Task: estimate the r2SCAN meta-GGA result for Pb2VO2F5 [P-1].
Answer: strongest infrared line 869 cm-1, strongest infrared line's intensity 1603 km/mol, total infrared intensity 5196 km/mol and highest polar longitudinal frequency 953 cm-1

Task: estimate the r2SCAN meta-GGA result for Rb3V5O14 [P31m] (remark: signs depend on the cell's orientation).
Answer: piezoelectric strain coefficient (d11) 2.4 pC/N, piezoelectric strain coefficient (d15) 24.8 pC/N, piezoelectric strain coefficient (d31) -0.9 pC/N and piezoelectric strain coefficient (d33) 13.9 pC/N

Q: What does r2SCAN meta-GGA give for CaCu2SiSe4 [I-42m]?
A: The static permittivity is 10.3.

Task: estimate the r2SCAN + SOC result for Li3PrBi2 [P-3m1] (remark: The undoped crystal's own electrons and holes change the coefficient by 10 μV/K or more up to 10²⁰ per cm³ at 300 K, up to 10²⁰ at 600 K and up to 10²⁰ at 900 K, and the second set's often at heavier doping and lower temperature too. Those values, of which some even have their sign reversed, hang on the overlap, and on giving electrons and holes the same relaxation time. r2SCAN can close a real gap. In the DFT code and without spin-orbit coupling, HSE06 gives these bands no gap).
Answer: undoped Seebeck coefficient with scattering by density of states (300 K) 21 μV/K, undoped Seebeck coefficient with scattering by density of states (600 K) 43 μV/K and undoped Seebeck coefficient with scattering by density of states (900 K) 50 μV/K

Q: What does r2SCAN meta-GGA give for Sr4Cu2O7 [P2_1/c]?
A: The vibrational free energy (50 K) is 53 meV/atom, the vibrational free energy (100 K) is 51 meV/atom, the vibrational free energy (200 K) is 40 meV/atom, the vibrational free energy (298 K) is 20 meV/atom, the vibrational free energy (600 K) is -81 meV/atom and the vibrational free energy (1000 K) is -271 meV/atom.

Task: estimate the r2SCAN meta-GGA result for Ca3Mg2Cu2As4 [P-3m1] (300 K).
Answer: lattice thermal conductivity (a) 4.8 W/(m K), lattice thermal conductivity (b) 4.8 W/(m K) and lattice thermal conductivity (c) 2.4 W/(m K)

Q: What does r2SCAN meta-GGA give for ordered TiGe0.5Si1.5 [Pmmn] (300 K) (remark: metallic, and in good metals electrons carry most of the heat; the lattice part leaves out scattering by electrons, so may be too high)?
A: The electronic thermal conductivity by Wiedemann Franz at 300 K is 38 W/(m K), the lattice thermal conductivity (a) is 25 W/(m K), the lattice thermal conductivity (b) is 25 W/(m K) and the lattice thermal conductivity (c) is 7.4 W/(m K).

Task: estimate the r2SCAN + SOC result for free holes in Ca2BN2H [Pnma].
Answer: Seebeck coefficient at 300 K (doping 1e+18 per cm³) 535 μV/K, Seebeck coefficient at 300 K (doping 1e+19 per cm³) 340 μV/K, Seebeck coefficient at 300 K (doping 1e+20 per cm³) 170 μV/K and Seebeck coefficient at 300 K (doping 1e+21 per cm³) 89 μV/K

Q: What does r2SCAN+rVV10 and r2SCAN give for CuBe2GaTe4 [I-42m]?
A: The mean longitudinal polar phonon is 37 meV.

Task: estimate the HSE06 + SOC result for electrons in AlAsO3 [R-3].
Answer: highest power factor over relaxation time (300 K) 24 ×10¹⁰ W/(m K² s), highest power factor over relaxation time (600 K) 45 ×10¹⁰ W/(m K² s) and highest power factor over relaxation time (900 K) 61 ×10¹⁰ W/(m K² s)

Q: What does r2SCAN meta-GGA give for Ba3SiO5 [P-43m]?
A: The calculated band gap is 3.46 eV.

Q: What does HSE06 hybrid DFT give for MnAl2SeS3 [P1]?
A: The electronic permittivity is 4.69, the refractive index is 2.17, the birefringence is 0.019, the reflectance below the gap is 0.136 and the electronic polarisability is 20.8 Å³ per formula unit.

Task: estimate the r2SCAN meta-GGA result for Heusler ScPd2Al [Fm-3m].
Answer: mean phonon frequency (Sc) 222 cm-1, mean phonon frequency (Pd) 95 cm-1 and mean phonon frequency (Al) 232 cm-1

Task: estimate the r2SCAN and r2SCAN+rVV10 result for Cs2Pt3S4 [Fmmm].
Answer: highest polar longitudinal frequency 316 cm-1

Q: What does r2SCAN + SOC give for electrons in BaCuBi [P63/mmc] (remark: The undoped crystal's own electrons and holes change the coefficient by 10 μV/K or more up to 10²⁰ per cm³ at 300 K, up to 10²¹ at 600 K and up to 10²¹ at 900 K, and the second set's often at heavier doping and lower temperature too. Those values hang on the overlap, and on giving electrons and holes the same relaxation time. r2SCAN can close a real gap)?
A: The Seebeck coefficient at 600 K (doping 1e+18 per cm³) is -22 μV/K, the Seebeck coefficient at 600 K (doping 1e+19 per cm³) is -25 μV/K, the Seebeck coefficient at 600 K (doping 1e+20 per cm³) is -51 μV/K and the Seebeck coefficient at 600 K (doping 1e+21 per cm³) is -90 μV/K.

Task: estimate the r2SCAN and r2SCAN+rVV10 result for Cs3Mg2Cl7 [I4/mmm].
Answer: electronic permittivity 2.73, ionic permittivity 3.76, refractive index 1.65, birefringence 0.011, reflectance below the gap 0.060 and electronic polarisability 29.8 Å³ per formula unit